Calculated properties

MgHgS2 [R-3m, No. 166] by r2SCAN meta-GGA (remark: elastically unstable) => stiffness matrix element C11 60.0 GPa, stiffness matrix element C12 25.6 GPa, stiffness matrix element C13 30.8 GPa, stiffness matrix element C33 207 GPa, stiffness matrix element C44 -1.5 GPa, stiffness matrix element C14 5.6 GPa
Mn2Al3 [P4132, No. 213] by r2SCAN meta-GGA => magnetic moment per atom 0.00 μB per atom
C8H7ClO3 [P21, No. 4] by r²SCAN + SOC => hole-band spin splitting 0.00 meV, magnitude of the conduction-band spin splitting 0.00 meV
LaMgNiAl [Amm2, No. 38] by r2SCAN meta-GGA => spectral width of the indefinite-permittivity range 0.00 eV, average interband contribution to Im(ε) in the 800–2500 nm range 35